crystal & symmetry & case & functional & result \\
\hline
Co4PtNi8 & C2/m & - & HSE & DOS near EF (about ±0.4 eV) 0.337 states/eV per atom; spin polarisation in the vicinity of the Fermi level -38.48 %; maximum local spin moment 2.262 Bohr magnetons \\
Fe2Al3Si & Fd-3m & thallium at the aluminum position (Tl_Al), 1 in 12 & r2SCAN+rVV10 & DOS near EF (about ±0.4 eV) 0.536 states/eV per atom \\
(110) Mg5LaAg4 surface & P4/mmm & 9.3 Å film & r2SCAN+D3(BJ)+SOC & work function 3.72 eV \\
WMo2S5Te & Cm & - & rVV10 & lowest zone-center optical phonon frequency (negative if imaginary) 93.54 cm^-1 \\